Calculations on the overall ALD reaction Mo(CH2CHCH2)4(g) + 2 CH3CH(CH3)OH(g) → Mo(s) + 2 CH3C(CH3)O(g) + 4 CH3CHCH2(g) with r2SCAN+rVV10//rev-vdW-DF2 (remark: this method missed its lab check, putting depositions too far uphill) yield an electronic reaction energy ΔE_r of -0.46 eV, a reaction free energy at 200 °C with each gas at 1 bar of -3.80 eV, a reaction free energy at 300 °C with each gas at 1 bar of -4.44 eV and a reaction free energy at 400 °C with each gas at 1 bar of -5.07 eV.
Calculations on the reaction RhCp(CO)2(g) + 19/4 H2O2(g) → Rh(s) + 3/4 CpH(g) + 13/4 CO2(g) + 5 H2O(g) with r2SCAN+rVV10//rev-vdW-DF2 (remark: this method missed its lab check, putting depositions too far uphill) yield an electronic reaction energy ΔE_r of -16.06 eV, a reaction free energy at 200 °C with each gas at 1 bar of -18.04 eV, a reaction free energy at 300 °C with each gas at 1 bar of -18.44 eV and a reaction free energy at 400 °C with each gas at 1 bar of -18.82 eV.
Calculations on the reaction Ru(C2H5)Cp(CO)2(g) + 16/3 O3(g) → Ru(s) + 9 CO2(g) + 5 H2(g) with rev-vdW-DF2 (remark: this method missed its lab check, putting depositions too far uphill) yield an electronic reaction energy ΔE_r of -39.15 eV, a reaction free energy at 200 °C with each gas at 1 bar of -44.21 eV, a reaction free energy at 300 °C with each gas at 1 bar of -45.13 eV and a reaction free energy at 400 °C with each gas at 1 bar of -46.05 eV.